- clean (001)-oriented monoclinic HfO2 surface, surface Hf atom (bonded to 4 O, and to 2 O of the adsorbate; 0.8 Å below the adsorbate-free surface's top heavy atom) beside intact adsorbed CoCp(CO)2, coverage 0.95 per nm²: PBEsol ΔSCF on r²SCAN+rVV10 geometries (remark: its lab check passed, but had no case like this; the surface is metastable, as it has a lower form; its calibration, in a metal, may not carry over; a bond of the surface opens; less sure, as electrons probably drifted into a level that the hole pulls down; less sure for a transition metal in a compound) binding energy Eb of the hafnium 4f7/2 level with respect to the vacuum level of the surface without adsorbates (calibrated to one measured line) 21.69 eV